First-principles data

TaGeC$_{2}$ in P3m1, #156 (on the lattice of TaSiC2) was studied in DFT (PBE), where its mean nearest-neighbour distance equals 1.986 Å and its average of the 4 shortest interatomic distances from the Ge site equals 1.964 Å. Li2PbSi in P63/mmc (on the lattice of Mg2PbSi) was studied in DFT (PBEsol), where its mean nearest-neighbour distance equals 2.912 Å and its average of the 11 shortest interatomic distances from the Li site equals 3.207 Å. MgBNi$_{3}$ in Pm-3m, #221 (on the lattice of MgCNi3) was studied in DFT (PBE), where its mean nearest-neighbour distance equals 2.068 Å and its average of the 6 shortest interatomic distances from the B site equals 1.910 Å. Within DFT (PBE), CoZnOTe in R3m (+1% biaxial strain in the (0001) plane, other dimensions held) is found to have a mean nearest-neighbour distance of 2.101 Å, a shortest O–neighbor distance in the first coordination shell of 1.963 Å and a longest O bond length in the first coordination shell of 2.053 Å.